r²SCAN+rVV10 predicts that Ni2VTe3 (nickel vanadium telluride) (space group P21/m) has a heat of formation of -0.35 eV per atom. OFR2 predicts that intermetallic Fe7Co2 (space group P-3m1) has a heat of formation of -0.06 eV per atom. HSEsol gives MgTe2O5 (space group Pbcn) a heat of formation of -1.54 eV per atom. r²SCANh predicts that ordered Ag2ZnSiSe3.875S0.125 (space group P1) has a heat of formation of -0.52 eV per atom.